Simulation summary

When the gas-phase reaction NbI₅ + HCOOH → Nb(HCOO)I₄ + HI is calculated with transition-state theory with Eckart tunneling on ωB97M-V//ωB97X-D3(BJ) (remark: this method missed its lab check on rates; overstated, as the saddle lies below the reactants; another path may be far faster), the decadic logarithm of the fraction of reactive collisions in the infinite-pressure limit at 100 °C is -3.6, the decadic logarithm of the fraction of reactive collisions in the infinite-pressure limit at 200 °C is -3.9, the decadic logarithm of the fraction of reactive collisions in the infinite-pressure limit at 300 °C is -4.1 and the decadic logarithm of the fraction of reactive collisions in the infinite-pressure limit at 400 °C is -4.2.

When the band of the Si-H stretch of SiH bonded to two Ge and Si (one mode per cell) at the reacting site after the step SiH4(g) → SiH3* + H* (at the two atoms of one dimer (bare Si and bare Si)) on clean Si0.25Ge0.75(001)-2×1 (2.5 nm² cell) is calculated with r2SCAN+rVV10 (remark: the product may have lower forms), the mean bond length ⟨r⟩ of the stretching bonds is 1.493 angstrom and the Cartesian spring constant between the bonded atoms along the internuclear axis is 16.1 eV/Å².

We ran LAK on r2SCAN geometries on an O atom (bonded to 3 In and 1 Ga; 3.84 Å from the defect) at interstitial H (charge -1; as H on metal; nearest metals Ga at 1.6 Å, In at 2.1 Å, Ga at 2.9 Å, Ga at 3.3 Å and Ga at 3.7 Å) in amorphous mixed oxide of indium, gallium and zinc in the atomic proportions 2:1:1 (remark: such values missed their lab check; a learned potential made the glass; usually not the lowest form at this charge; includes a lasting rearrangement of the glass) and found that its ¹⁷O NMR quadrupolar coupling parameter C_Q is 2.56 MHz.

We ran ωB97M-V//ωB97X-D3(BJ) on the gas-phase reaction Si(CH3)3(OCH3) + SiH3OH → Si(CH3)3(OSiH3) + CH3OH (second reactant: a molecular model of a lone silanol, in its smallest model; surface modeled: silica) and found that its Eckart transmission coefficient for the highest-energy transition state at 100 °C is 1.1, its Eckart transmission coefficient for the highest-energy transition state at 200 °C is 1, its Eckart transmission coefficient for the highest-energy transition state at 300 °C is 1 and its Eckart transmission coefficient for the highest-energy transition state at 400 °C is 1.

We ran RPBE//r2SCAN+rVV10 on the reaction Al(Me2amd)2* + H(Me2amd)(g) → Al(Me2amd)3* + H* (on O) (Me2amd = N,N'-dimethylacetamidinate) at a top Al atom (originally bonded to 3 O) on bare α-Al2O3(0001) (1.37 nm² cell) (remark: not checked against measurements; a state may be metastable) and found that its ligand uptake energy (negative = exothermic) is 2.00 eV.

We ran LAK on r2SCAN geometries on an O atom (bonded to 2 In and 2 Ga at 2.06 to 2.42 Å) in InGaZnO₄ in the amorphous phase (quenched structure 1, no defects) (remark: such values missed their lab check; a learned potential made the glass) and found that its ¹⁷O NMR quadrupolar coupling parameter C_Q is 3.25 MHz.

When Co(CH₂CCH₂)(CO)₂(a) → Co(CO)₂(a) + CH₂CCH₂(a) on the cobalt (0001) surface is calculated with optB88-vdW//rev-vdW-DF2 (remark: the same calculation in rev-vdW-DF2 missed its lab check), the Ea from the adsorbed reactant is 0.37 eV.

When the reaction Ru(Me-amd)2(CO)2(g) + 1/2 Si2H6(g) → RuSi(s) + 2 CH3NCCH2(g) + 2 HCN(g) + 2 CO(g) + 9/2 H2(g) (Me-amd: N,N'-dimethylacetamidinate) is calculated with RPBE//rev-vdW-DF2 (remark: this method missed its lab check, putting depositions too far uphill), the ΔE_rxn (electronic) is 6.07 eV, the thermodynamic driving force as ΔG of reaction at 200 °C, each gas at 1 bar is -1.07 eV, the thermodynamic driving force as ΔG of reaction at 300 °C, each gas at 1 bar is -2.32 eV and the thermodynamic driving force as ΔG of reaction at 400 °C, each gas at 1 bar is -3.58 eV.

We ran a mean-field microkinetic model on rev-vdW-DF2 (worse than guessing on published processes) on two-step thermal ALD of Ru on Ru(0001), with a Ru(C5H4Et)2 dose followed by a CH₃OH dose (doses: 10 Pa for 2 s then 100 Pa for 10 s, with 5 s purges) (remark: this model missed its lab check; the model has no sink for the precursor's carbon, so any that stays limits growth; no growth of Ru, with solid C favoured; that may be false, as this functional puts deposition too far uphill) and found that its net per-cycle Ru growth at 100 °C is 0.00 atoms/nm², its net per-cycle Ru growth at 200 °C is 0.00 atoms/nm², its net per-cycle Ru growth at 300 °C is 0.00 atoms/nm² and its net per-cycle Ru growth at 400 °C is 0.00 atoms/nm².

When an As substitutional on Li (AsLi) in ferroelectric LiNbO₃ in R3c, No. 161 is calculated with DD-RSH-CAM (remark: this charge state isn't settled), the nearest-neighbor As-O distance (charge state +4) is 1.81 angstrom, the off-centre displacement of the As atom at charge +4 is 0.23 angstrom, the nearest-neighbor As-O distance (charge state +2) is 1.84 angstrom and the off-centre displacement of the As atom at charge +2 is 0.27 angstrom.

We ran transition-state theory on ωB97M(2)//PBE0-D3(BJ) on the gas-phase reaction Pd(iPr-amd)2 + H2O → Pd(OH)(iPr-amd) + HiPr-amd (iPr-amd: N,N'-diisopropylacetamidinato) (remark: not checked against measurements; the saddle lies below the separated products; the barrier from the reactants' complex may be much higher) and found that its log10 of the pseudo-first-order rate constant in s⁻¹ at 100 Pa of co-reactant and 200 °C is -2.6, its log10 of the pseudo-first-order rate constant in s⁻¹ at 100 Pa of co-reactant and 300 °C is -1.1 and its log10 of the pseudo-first-order rate constant in s⁻¹ at 100 Pa of co-reactant and 400 °C is -0.6.

We ran ωB97X-D3(BJ) on the product complex for the gas-phase ligand-exchange reaction MoOCl₃ + AlH(CH₃)₂ → MoH(O)Cl₂ + Al(CH₃)₂Cl (multiplicity = 2) and found that its Al-Cl bond distance (bond that forms during the reaction) is 2.29 angstrom and its Mayer bond index of the Al-Cl bond that the reaction creates is 0.59.

We ran r2SCAN meta-GGA on interstitial B at the coincidence interface of C54 TiSi2(001) with bcc Ta(110) (one solute atom per 1.18 nm², matched at 6:15 surface cells, rotated by 10.7°, Ta strained by 1.6% and 0.2%, with a the shortest axis and c the longest) (remark: not checked against measurements; an idealized interface, with no sites tried inside the Ta) and found that its segregation energy for the energetically preferred site, interstitial solute in bulk TiSi₂ as reference (negative = stable segregation) is -1.01 eV.

We ran PBEsol on HSE06 geometries on the Al-H pair (Al_{Si}–Hᵢ) in beta-Si₃N₄ (charge -1, spin 1/2, about Cs symmetry, nucleus: Si with 4 N at 1.73 to 1.74 Å, 2.74 Å from the atom with the most spin) (remark: this charge is never the stable one; the isotropic part lacks core polarization) and found that its isotropic hyperfine constant a(²⁹Si) is -2.02 MHz and its ²⁹Si anisotropic hyperfine parameter b (with A∥ = a + 2b) is -0.49 MHz.

When the reactant complex of the gas-phase reaction Ru(C2H5)Cp(CO) + Si(NH2)4 → RuH(NHSi(NH2)3)(C2H5)Cp(CO) (singlet; second reactant: a molecular model of an amino group; surface modeled: silicon nitride) is calculated with r2SCAN-D4//ωB97X-D3(BJ) (remark: not checked against measurements), the relative enthalpy at 298 K (vs. separated reactants) is -60.4 kJ/mol.

We ran r2SCAN+rVV10 on wurtzite AlN with 25% B on the cation sublattice (cell and ions relaxed to zero stress, single Al₃₆B₁₂N₄₈ SQS cell) and found that its ε11^S (static, ⊥ c) is 8.80 and its ε∥(0) for E ∥ c at fixed strain is 11.80.